Calculated properties

Task: estimate the PBE result for Tl2ZnSiS4 [#12].
Answer: mean distance from the Si site to its 6 nearest neighbours 2.367 Å

Q: What does PBEsol give for CdSiO3 [Cm]?
A: The mean distance from the Si site to its 6 nearest neighbours is 1.955 Å.

Task: estimate the PBEsol result for Mg4ZrSiO8 [C2/m].
Answer: mean distance from the Si site to its 6 nearest neighbours 1.856 Å

Task: estimate the PBEsol result for Ba2SiGeF12 [#12].
Answer: mean distance from the Si site to its 6 nearest neighbours 1.715 Å

Task: estimate the r²SCAN result for Ti2ZrMoSi4 [#12].
Answer: mean distance from the Si site to its 6 nearest neighbours 2.505 Å

Task: estimate the PBE result for HfZrSi2O8 [#6].
Answer: mean distance from the Si site to its 6 nearest neighbours 1.864 Å